Calculated properties

Crystal; Case; Theory; Remark; Equilibrium charge state for any Fermi level position in the Si gap [e]
a Si vacancy near the interface of Si4O5N2 on Si(001); 0.6 Å into the Si from interface 2, at a site bonded to 2 O + 2 Si; r2SCAN meta-GGA; "one site in one model; shallow levels aren't counted; includes a wider rearrangement of the stack"; 0.00